Calculated properties

PBEsol ΔSCF on r2SCAN+rVV10 geometries gives a surface Ni atom (bonded to 6 Al and 4 Ni, and to Mg of the adsorbate; 0.1 Å below the adsorbate-free surface's top heavy atom; one of 2 alike) beside intact adsorbed MgCp2 on bare, unpassivated (110) NiAl (coverage 1.08 per nm²) (remark: its lab check passed, but had no case like this; partly dissociated, with a bond stretched by over 18%) a core-level Ni 2p3/2 binding energy (from the Fermi level, calibrated to one measured line) of 852.67 eV and a core-level Ni 2p3/2 binding-energy shift (relative to the substrate's own line) of -0.20 eV.
PBEsol ΔSCF on r2SCAN+rVV10 geometries gives a surface Ni atom (bonded to 5 Si, and to In of the adsorbate; 0.1 Å below the adsorbate-free surface's top heavy atom) beside intact adsorbed InMe3 on NiSi(010) (clean surface, Pnma indexing, b = shortest axis) (coverage 0.89 per nm²) (remark: its lab check passed, but had no case like this; the thin slab distorts; the surface is metastable, as it has a lower form; partly dissociated, with a bond stretched by over 18%; its calibration, in a metal, may not carry over; at best metastable, as a reacted form is lower) a core-level Ni 2p3/2 binding energy (from the Fermi level, calibrated to one measured line) of 853.13 eV.